{"formula": "(110)-oriented TaMo8 surface", "sg": "No. 139", "case": "20.0 Å thick film", "xc": "HSE06 hybrid DFT", "calculated band gap [eV]": 0.0}